1. HfAu [Pm-3m, no. 221]: AM05 incompressibility 166 GPa
2. W2MoGeSi5 [I4mm, no. 107]: PET-MAD-S 1.6 (machine-learned potential) incompressibility 193 GPa